Calculated properties

Compound	Case	Theory	Remark	Energy of the reversed state relative to the start, with the dopants left in place [meV per formula unit]	Spontaneous polarization (half the charge switched along c) [μC/cm²]
HfO2:Al (Pca2₁, 6.25% cation-site substitution, 1.56% of O sites vacant for charge balance)	(001) film at -2% biaxial strain, one quasi-random Hf30Al2O63 cell, uniform polarization reversal with the polar and spacer layers swapping roles	DFT (PBEsol)	not checked against measurements	30.9	52.0
Ge-substituted Pca2₁ ZrO2, 6.25% of cation sites	(111) film at -2% biaxial strain, one quasi-random Zr30Ge2O64 cell, uniform polarization reversal with the polar and spacer layers swapping roles	r2SCAN meta-GGA	not checked against measurements	0.0	41.8
HfO2:Dy (Pca2₁, 6.25% cation-site substitution, 1.56% of O sites vacant for charge balance)	stress-free, one quasi-random Hf30Dy2O63 cell, uniform polarization reversal with the polar and spacer layers swapping roles	r2SCAN+rVV10	not checked against measurements	16.8	49.5
ZrO2:B (Pca2₁, 12.5% cation-site substitution, 3.12% of O sites vacant for charge balance)	stress-free, one quasi-random Zr28B4O62 cell, uniform polarization reversal through the tetragonal structure	r2SCAN+rVV10	not checked against measurements; the polar phase is strongly distorted; the tetragonal structure is distorted	19.6	39.7
(Zn, Ti)-codoped w-Al0.67Sc0.33N with Zn on 4.17% and Ti on 4.17% of cation sites	stress-free, one quasi-random Al28Sc16Ti2Zn2N48 cell, uniform polarization reversal through the layered hexagonal structure	r2SCAN meta-GGA	not checked against measurements	7.3	109.3
polar Pca2₁ phase of HfO2 with 12.5 cat.% Lu and 12.5 cat.% Nb	stress-free, one quasi-random Hf24Lu4Nb4O64 cell, uniform polarization reversal with the polar and spacer layers swapping roles	DFT (PBEsol)	not checked against measurements	-3.4	54.3
Sn-substituted Pca2₁ ZrO2, 3.12% of cation sites	stress-free, one quasi-random Zr31SnO64 cell, uniform polarization reversal with the polar and spacer layers swapping roles	DFT-LDA	not checked against measurements	-0.1	55.7
polar Pca2₁ phase of Hf0.5Zr0.5O2 with 12.5 cat.% Ga and 12.5 cat.% Ta	stress-free, one quasi-random Hf12Zr12Ga4Ta4O64 cell, uniform polarization reversal with the polar and spacer layers swapping roles	DFT-LDA	not checked against measurements	12.3	48.3
Hf0.5Zr0.5O2:Al (Pca2₁, 6.25% cation-site substitution, 1.56% of O sites vacant for charge balance)	(001) film at 0% biaxial strain, one quasi-random Hf15Zr15Al2O63 cell, uniform polarization reversal with the polar and spacer layers swapping roles	DFT (PBEsol)	not checked against measurements	21.2	43.3
HfO2:Cd (Pca2₁, 3.12% cation-site substitution, 1.56% of O sites vacant for charge balance)	stress-free, one quasi-random Hf31CdO63 cell, uniform polarization reversal with the polar and spacer layers swapping roles	r2SCAN meta-GGA	not checked against measurements	14.6	49.2
polar orthorhombic (Pca21) Hf0.25Zr0.75O2 with Ce on 6.25% of the cation sites	stress-free, one quasi-random Zr23Hf7Ce2O64 cell, uniform polarization reversal with the polar and spacer layers swapping roles	DFT-LDA	not checked against measurements	-1.1	53.6
polar orthorhombic (space group No. 29) Hf0.5Zr0.5O2 with Y on 6.25% of cation sites, compensating V_O on 1.56% and uncompensated V_O on 1.56% of O sites	stress-free, one quasi-random Hf15Zr15Y2O62 cell, uniform polarization reversal through the tetragonal structure	r2SCAN+rVV10	not checked against measurements	13.2	47.6